α-vanadium oxysulfate (temperature: 300) was studied in Boltzmann equation in r2SCAN+U, where its mean width of the phonons, as a share of their frequency, in r2SCAN+U at 300 K equals 1.3 % and its share of the lattice thermal conductivity that is tunnelling between modes at 300 K by the Boltzmann equation in r2SCAN+U equals 2.79 %.